Computed values

When Cs2SbOF5 (space group I4mm) is calculated with HSEsol, the calculated band gap is 5.0 eV.